{"compound": "monoclinic P21/c HfO2 co-doped with Ca (3.12%) and Mo (3.12%) on the cation sublattice", "system": "0 GPa, Hf30CaMoO64 quasirandom supercell, single configuration", "method": "GGA-PBEsol", "remark": "not checked against measurements", "mean optical permittivity": 5.10}
{"compound": "monoclinic HfO2", "system": "substitutional beryllium on the hafnium site (Be_Hf), charge -1, spin 1/2, about C1 symmetry, nucleus: Hf with 7 O at 2.02 to 2.25 Å, 4.23 Å from the atom with the most spin", "method": "DD-PBE0 on HSE06 geometries", "remark": "this charge is never the stable one; the isotropic part lacks core polarization", "isotropic ¹⁷⁷Hf hyperfine coupling a [MHz]": 30.7, "axial ¹⁷⁷Hf hyperfine coupling b (A∥ = a + 2b) [MHz]": 5.08}
{"compound": "clean silver (111) surface", "system": "ordered monolayer of the phosphonic acid C11H26NO3P (R-PO(OH)2 → RPO3H* + ½ H2, R = 11-aminoundecyl), coverage 3.47 molecules nm⁻², 1 per surface cell", "method": "rev-vdW-DF2", "remark": "this kind of calculation missed its lab check; such changes were mostly too negative", "change in work function on coating [eV]": -1.19}
{"compound": "a-SiO2 surface at a coverage of 4.1 OH/nm²", "system": "band of the Si-O stretch of OH bonded to Si (mixed with the Si-O stretch of O bonded to Ru and Si; the higher in wavenumber of 2 such; one mode per cell) at the reacting site before the step O-H* + O-Ru(EtCp)* → (O)2Ru* + EtCpH (earlier: Ru(EtCp)(dmpd) binds at O-H and loses dmpd as Hdmpd; dmpd = 2,4-dimethylpentadienyl), cell area 1.5 nm²", "method": "r2SCAN+rVV10", "remark": "such values missed their lab check in r2SCAN+rVV10; one small patch, and a learned potential made the glass", "harmonic wavenumber [cm-1]": 1065, "harmonic wavenumber with D in place of H [cm-1]": 1061}
{"compound": "Sb2Te3", "system": "recoiling Te atom, tetradymite structure, bonded to 6 Sb, 140-atom cell at 0 K, at r2SCAN+rVV10's lattice, kicked along [0.66 -1 0.34 -0.02], 48° from pointing at a bonded neighbour, on a line that passes 0.9 Å from the Te atom 4.2 Å ahead, one trajectory after a recoil of 15.7 eV", "method": "RPBE on r2SCAN geometries", "remark": "not checked against measurements", "potential energy over the perfect crystal's (at the trajectory's highest frame) [eV]": 10.92}
{"compound": "InMe3 adsorbed on fluorinated α-Al2O3(0001), with 5.1 terminal F and 5.1 bridging F per nm²", "system": "coverage 0.73 per nm², reacted: split into InC2H6 (on F) and CH3 (on Al), 1 In-C bond opened", "method": "ωB97M-V//r2SCAN+rVV10", "remark": "not checked against measurements; other products may be lower", "reactive adsorption energy from the gas (negative if exothermic) [eV]": -2.09}
{"compound": "Mg6 cluster on Ru(0001)", "system": "unreacted on the surface", "method": "GGA-PBEsol", "remark": "the same calculation in r2SCAN+rVV10 missed its lab check", "energy of the heaped or upright form less the flat-lying form [eV]": 1.09}
{"compound": "non-crystalline In–Ga–Zn oxide with [In]:[Ga]:[Zn] = 5:1:3", "system": "O atom (bonded to 3 In and 1 Zn; 2.68 Å from the defect) at an O vacancy holding one H (charge -1; as H on metal; the missing O was bonded to 2 In, 1 Ga and 1 Zn; nearest metals Ga at 1.8 Å, In at 2.1 Å, In at 2.2 Å, Zn at 2.2 Å and In at 3.5 Å)", "method": "r²SCAN", "remark": "such values missed their lab check; a learned potential made the glass; it may ionize in a larger cell; metals trap two of the electrons, and in HSE06 such forms are almost never as stable as charge +1", "quadrupole coupling C_Q of ¹⁷O [MHz]": -3.99, "field-gradient asymmetry η": 0.29}
{"compound": "surface decomposition of HCO* to CH* + O* on the Si termination of Mo5Si3(110)", "method": "rev-vdW-DF2", "C-O distance in the transition state (breaking bond) [Å]": 1.71, "magnitude of the transition state's imaginary frequency (rigid slab) [cm-1]": 411, "net Bader charge on the adsorbate in the transition state [e]": -1.51, "zero-point correction to the forward barrier [eV]": -0.06}
{"compound": "amorphous hydrogenated silicon-rich nitride (SiN:H) with 13 atomic percent hydrogen (simulation cell Si52N56H16)", "system": "one triplet O2 molecule, most stable location in one simulation box, center-to-nearest-atom distance in undisturbed glass: 2.36 Å, shortest contact: O···H 2.46 Å", "method": "PBE0-D3(BJ) on r2SCAN+rVV10 geometries", "remark": "not checked against measurements; the glass is a bond-switching model; the search can miss sites where the gas takes an electron or reacts", "solution energy (from the free gas, negative if bound) [eV]": -0.14}
{"compound": "H-decorated O vacancy near the interface of amorphous SiO2 on amorphous InGaZnO4", "system": "distance from interface 2 into the amorphous InGaZnO4: 3.1 Å", "method": "r²SCAN", "remark": "one site in one model; not checked against measurements", "binding energy (positive if bound) relative to a free H atom (charge +1 before and after) [eV]": 3.11, "binding energy (positive if bound) relative to a free H atom (Fermi level at the CBM of amorphous InGaZnO4) [eV]": 3.02}
{"compound": "H elimination from the cod ligand, Cu(hfac)(cod)* → Cu(cyclo[CH2CH2CHCHCH2CHCHCH])(hfac)* + H*, on Al-terminated θ-CuAl2(001) at a CH3 precoverage of 3.8 nm⁻²", "system": "1.83 nm² cell, cod: 1,5-cyclooctadiene, hfac: hexafluoroacetylacetonate", "method": "harmonic transition-state theory on RPBE//rev-vdW-DF2", "remark": "the surface itself rearranges; the search may have missed a lower arrangement of the layer; may be too fast, as any rise to the separated fragments isn't counted", "log10 of the reaction probability per collision from the gas (300 °C, if the layer doesn't block it)": -18.0}